{"formula": "short-circuited Ag(001)/BaTiO3(001)/Ag(001) capacitor with a tetragonal P4mm film", "case": "17 cation planes thick, ending in TiO2, fcc Ag strained to fit the film, abrupt single-domain model", "xc": "RPBE on r2SCAN+rVV10 geometries", "remark": "the same calculation in r2SCAN+rVV10 missed its lab check; sensitive to the k-mesh; sensitive to spin; carriers spilled into the film in r2SCAN+rVV10, so barriers and fields reflect a pinned band edge, not the interface; includes any change in the interface's bonding", "change in electron Schottky barrier height on polarization reversal (P away from minus toward the electrode) [eV]": 0.06}
{"formula": "tetragonal PbZr0.5Ti0.5O3(001) film (space group P4mm) between two short-circuited SrO-terminated SrRuO3(001) electrodes", "case": "17 cation planes thick, ending in (Zr,Ti)O2, ordered alloy, cubic perovskite SrRuO3 strained to fit the film, abrupt single-domain model", "xc": "TASK on r2SCAN+rVV10 geometries", "remark": "the same calculation in r2SCAN+rVV10 missed its lab check; sensitive to spin; a band edge is near the Fermi level in r2SCAN+rVV10, so carriers may spill into the film; includes any change in the interface's bonding", "change in electron Schottky barrier height on polarization reversal (P away from minus toward the electrode) [eV]": 2.32}